monoclinic Li3Sc(BO3)2 in P2_1/c by HSE06 hybrid DFT -> theoretical band gap 6.70 eV
monoclinic V3OF11 in P2_1 by r2SCAN+U+rVV10 -> me* along a 17 m_e, electron effective mass along the b axis 19 m_e